Simulation summary

substitutional Hf at the Si site near the interface between SiO2 and the polar faces of 4H-SiC, 2.5 Å into the amorphous SiO2 from interface 2, the C face, (000-1), of 4H-SiC against SiO2, at a site bonded to 1 C + 3 O by hybrid DFT (HSE06) (remark: one site in one model; shallow levels aren't counted; includes a wider rearrangement of the stack; its rebonding leaves an atom further out short of a bond) => stable charge state in the p-type limit (EF at the top of the 4H-SiC valence band) 1 e, thermodynamically stable charge state with the Fermi level at the 4H-SiC CBM -2 e